First-principles data

At the r²SCAN+rVV10 level, K2PuBr6 (space group C2/m) shows an effective mass of electrons of 16.00 m₀.